DFT results

Crystal; Space group; Functional; Volume per atom [Å³/atom]
MnSeO3·H2O; Ama2, No. 40; r2SCAN+U; 12.1
Li2TiSiO5; P-1, No. 2; r2SCAN+U; 10.6
CaCu2S2; P-3m1, No. 164; HSE06; 17.5
CuZn2AlSe4; I-4, No. 82; r2SCAN; 22.2
SiB6O11; C2, No. 5; r2SCAN; 22.5
CdMn3O4; I-42m, No. 121; r2SCAN+U; 14.0
Na4CuAuBi2; C2/m, No. 12; r2SCAN+rVV10; 25.4
Y3GaO6; Cmc2_1, No. 36; r2SCAN; 13.3